Calculated properties

Crystal & Space group & Method & Heat of formation [eV atom⁻¹] \\
\hline
rhombohedral ZnNi2GeO5 & R-3m & r²SCAN+U & -1.6 \\
orthorhombic AuNO3 & Cmcm & r2SCAN & -0.1 \\
cubic Cu3MnTc4O12 & Im-3 & r²SCAN+U+rVV10 & -1.5 \\
monoclinic HfAgSn2 & C2 & r2SCAN & -0.2 \\
Mn2GeO5 & C2/c & r²SCAN+U & -1.9 \\
tetragonal Fe5Co3Ni2 & P4/mmm & r2SCAN & -0.1 \\
rhombohedral Ga2GeSi2Te3 & R3m & rev-vdW-DF2 & -0.1 \\
monoclinic Tl3In2O5(OH)5 & Pm & r²SCAN+rVV10 & -1.2 \\
monoclinic ZrMoO4 & P2_1/c & r2SCAN & -2.9 \\
triclinic Si3B4 & P-1 & r2SCAN & 0.0 \\
orthorhombic Ca3O2 & Cmcm & r2SCAN & -2.5 \\
Sc4BN5 & P21/c & r2SCAN & -2.0 \\